formula & space group & system & functional & remark & defect formation energy [eV] \\
\hline
ScIn$_3$Al$_2$N$_6$ & No. 156 & neutral missing In atom (site 2 of 3), 36-atom cell, μ$_i$ = μ$_i$(pure element) & MACE-MPA-0+D3(BJ) (machine-learned potential) & - & 5.73 \\
InGa$_3$Se$_4$ & No. 11 & neutral missing Ga atom (site 2 of 3), 32-atom cell, μ$_i$ = μ$_i$(pure element) & PBE & doubtful: it includes the strain energy of another functional's geometry & 2.51 \\